According to r2SCAN, UIr₂Ge₂ (I4/mmm, tetragonal) (remark: not the ground state) has a near-Fermi-level density of states (DOS, window half-width ≈ 0.4 eV) of 0.587 states/eV per atom, a spin polarisation of the electronic states near the Fermi level of 36.15 % and a max. atomic spin moment m_s of 2.362 μB.

At the vdW-DF-C09 level, an Y substitutional on Ag in L12 Pt₃Ag (Y doping level: 25%) shows a near-Fermi-level density of states (DOS, window half-width ≈ 0.4 eV) of 0.858 states/eV per atom.